Computed values

KCuF3 (space group Pm-3m), Cl substituting for F, 16.7% Cl by r2SCAN -> average bond length at the dopant site (2 nearest neighbors) 2.256 angstrom, ΔV_atom/V_atom 11.82 %